Computed values

[harmonic transition-state theory on rev-vdW-DF2] elementary step RhH(CO)4* → RhH(CO)3* + CO* on Rh(111) in the presence of 7.9 preadsorbed CO per nm², 1.01 nm² cell (remark: this method missed its lab check on clean surfaces' barriers; a bond is so stretched that an adsorbate may be little more than its pieces; a ligand is bound by another atom than usual; a pose with a barely broken bond is lower; an adsorbed state may be short-lived; the saddle has no imaginary mode on a rigid slab; may be too fast, as any rise to the separated fragments isn't counted): lg(k_fwd/s⁻¹) at 200 °C = 12.3, lg(k_fwd/s⁻¹) at 300 °C = 12.4, lg(k_fwd/s⁻¹) at 400 °C = 12.4